{"compound": "VNiRuGa", "space_group": "F-43m", "method": "r2SCAN meta-GGA", "imaginary part of the dielectric constant due to interband transitions at 3 eV": 27, "imaginary part of the dielectric constant due to interband transitions at 5 eV": 9.6}
{"compound": "Sc4NiZn2Ga", "space_group": "R-3m", "method": "r2SCAN meta-GGA", "imaginary part of the dielectric constant due to interband transitions at 0.5 eV": 71, "imaginary part of the dielectric constant due to interband transitions at 0.75 eV": 20, "imaginary part of the dielectric constant due to interband transitions at 1 eV": 11, "imaginary part of the dielectric constant due to interband transitions at 1.25 eV": 10, "imaginary part of the dielectric constant due to interband transitions at 1.5 eV": 15, "imaginary part of the dielectric constant due to interband transitions at 2 eV": 15}
{"compound": "ScMg2Al", "space_group": "Cmcm", "method": "r2SCAN meta-GGA", "imaginary part of the dielectric constant due to interband transitions at 0.5 eV": 45, "imaginary part of the dielectric constant due to interband transitions at 0.75 eV": 39, "imaginary part of the dielectric constant due to interband transitions at 1 eV": 28, "imaginary part of the dielectric constant due to interband transitions at 1.25 eV": 34, "imaginary part of the dielectric constant due to interband transitions at 1.5 eV": 35, "imaginary part of the dielectric constant due to interband transitions at 2 eV": 21}
{"compound": "SrCa5Mg3", "space_group": "P63/mcm", "method": "r2SCAN meta-GGA", "imaginary part of the dielectric constant due to interband transitions at 0.5 eV": 101, "imaginary part of the dielectric constant due to interband transitions at 0.75 eV": 37, "imaginary part of the dielectric constant due to interband transitions at 1 eV": 17, "imaginary part of the dielectric constant due to interband transitions at 1.25 eV": 11, "imaginary part of the dielectric constant due to interband transitions at 1.5 eV": 7.2, "imaginary part of the dielectric constant due to interband transitions at 2 eV": 3.6}
{"compound": "Mn2TiSi", "space_group": "P4/mmm", "method": "r2SCAN meta-GGA", "imaginary part of the dielectric constant due to interband transitions at 3 eV": 16, "imaginary part of the dielectric constant due to interband transitions at 5 eV": 11}
{"compound": "Ba2Ir3PtSn4", "space_group": "P-4m2", "method": "r2SCAN meta-GGA", "imaginary part of the dielectric constant due to interband transitions at 3 eV": 8.1, "imaginary part of the dielectric constant due to interband transitions at 5 eV": 6.4}
{"compound": "Sc2PtZn", "space_group": "P4/mmm", "method": "r2SCAN meta-GGA", "imaginary part of the dielectric constant due to interband transitions at 0.5 eV": 71, "imaginary part of the dielectric constant due to interband transitions at 0.75 eV": 31, "imaginary part of the dielectric constant due to interband transitions at 1 eV": 19, "imaginary part of the dielectric constant due to interband transitions at 1.25 eV": 18, "imaginary part of the dielectric constant due to interband transitions at 1.5 eV": 18, "imaginary part of the dielectric constant due to interband transitions at 2 eV": 12}
{"compound": "Hf2Ni3Zn", "space_group": "P4mm", "method": "r2SCAN meta-GGA", "imaginary part of the dielectric constant due to interband transitions at 0.5 eV": 32, "imaginary part of the dielectric constant due to interband transitions at 0.75 eV": 19, "imaginary part of the dielectric constant due to interband transitions at 1 eV": 11, "imaginary part of the dielectric constant due to interband transitions at 1.25 eV": 16, "imaginary part of the dielectric constant due to interband transitions at 1.5 eV": 16, "imaginary part of the dielectric constant due to interband transitions at 2 eV": 17}
{"compound": "Mg3PdZn", "space_group": "C2/m", "method": "r2SCAN meta-GGA", "imaginary part of the dielectric constant due to interband transitions at 0.5 eV": 55, "imaginary part of the dielectric constant due to interband transitions at 0.75 eV": 35, "imaginary part of the dielectric constant due to interband transitions at 1 eV": 28, "imaginary part of the dielectric constant due to interband transitions at 1.25 eV": 30, "imaginary part of the dielectric constant due to interband transitions at 1.5 eV": 31, "imaginary part of the dielectric constant due to interband transitions at 2 eV": 21}
{"compound": "Sr5CaBi4", "space_group": "C2/m", "method": "r²SCAN+rVV10", "imaginary part of the dielectric constant due to interband transitions at 3 eV": 14, "imaginary part of the dielectric constant due to interband transitions at 5 eV": 7.3}
{"compound": "La2Pd4GaSb3", "space_group": "P-4m2", "method": "r2SCAN meta-GGA", "imaginary part of the dielectric constant due to interband transitions at 3 eV": 9.6, "imaginary part of the dielectric constant due to interband transitions at 5 eV": 6.8}
{"compound": "CaCuIn5", "space_group": "P4/mmm", "method": "r2SCAN meta-GGA", "imaginary part of the dielectric constant due to interband transitions at 3 eV": 9.5, "imaginary part of the dielectric constant due to interband transitions at 5 eV": 3.9}
{"compound": "CaZn3In", "space_group": "Cmme", "method": "r2SCAN meta-GGA", "imaginary part of the dielectric constant due to interband transitions at 3 eV": 14, "imaginary part of the dielectric constant due to interband transitions at 5 eV": 4.2}
{"compound": "Sr2BiZnO5", "space_group": "Cmc2_1", "method": "r2SCAN meta-GGA", "imaginary part of the dielectric constant due to interband transitions at 3 eV": 1.7, "imaginary part of the dielectric constant due to interband transitions at 5 eV": 2.0}
{"compound": "Zr5Ru4Pd", "space_group": "P4/mmm", "method": "r2SCAN meta-GGA", "imaginary part of the dielectric constant due to interband transitions at 3 eV": 18, "imaginary part of the dielectric constant due to interband transitions at 5 eV": 14}
{"compound": "Y2AuC", "space_group": "P6_3/mmc", "method": "r2SCAN meta-GGA", "imaginary part of the dielectric constant due to interband transitions at 3 eV": 13, "imaginary part of the dielectric constant due to interband transitions at 5 eV": 3.7}